First-principles data

r2SCAN meta-GGA predicts that Sc9Al3N2 (scandium aluminum nitride) (P-3m1, #164) has a D_calc of 3.29 g/cc, an energy relative to competing phases of 35 meV per atom, an E_coh of 4.95 eV per atom and a Fermi-level density of states of 0.76 per eV per atom.

r²SCAN+U gives Sr2FeUO6 (strontium iron uranium oxide) (P2_1/c, #14) a D_calc of 6.68 g/cc and an energy relative to competing phases of 45 meV per atom.

r²SCAN+D4 gives TiOBr (Pmmn, #59) a D_calc of 4.22 g/cc and an energy relative to competing phases of 16 meV per atom. In the lab, it shows a density of 4.24 g/cm³ (orthorhombic, X-ray diffraction).

r²SCAN+U predicts that In2V2O7 (indium vanadium oxide) (C2/m, #12) has a D_calc of 5.02 g/cc and an energy relative to competing phases of 26 meV per atom.

r2SCAN meta-GGA predicts that L12 Ni3Pt (Pm-3m, #221) has a D_calc of 12.96 g/cc, an energy relative to competing phases of -10 meV per atom, an E_coh of 5.00 eV per atom and a Fermi-level density of states of 1.29 per eV per atom.

r2SCAN meta-GGA predicts that ZrRh6Zn intermetallic (P4/mmm, #123) has a D_calc of 11.10 g/cc, an energy relative to competing phases of 46 meV per atom, an E_coh of 5.41 eV per atom and a Fermi-level density of states of 0.77 per eV per atom.

r²SCAN+rVV10 predicts that InSe3 (indium selenide) (P1, #1) has a D_calc of 5.04 g/cc, an energy relative to competing phases of 62 meV per atom and an E_coh of 3.03 eV per atom.

r²SCAN+rVV10 predicts that MgZn2Se3 (magnesium zinc selenide) (Cc, #9) has a D_calc of 4.60 g/cc, an energy relative to competing phases of 20 meV per atom and an E_coh of 3.24 eV per atom.

r²SCAN+U gives PtTiO3 (platinum titanium oxide) (P-1, #2) a D_calc of 8.01 g/cc and an energy relative to competing phases of 214 meV per atom.

r²SCAN+rVV10 predicts that BaC4O4 (I4/mcm) has a D_calc of 3.35 g/cc, an energy relative to competing phases of 327 meV per atom and an E_coh of 6.23 eV per atom.

r²SCAN+rVV10 predicts that ZnIn4P4S (R3m, #160) has a D_calc of 4.63 g/cc, an energy relative to competing phases of 38 meV per atom and an E_coh of 3.39 eV per atom.

r2SCAN meta-GGA gives MnSn3 intermetallic (P-1, #2) a D_calc of 7.05 g/cc, an energy relative to competing phases of 127 meV per atom, an E_coh of 3.15 eV per atom and a Fermi-level density of states of 0.48 per eV per atom.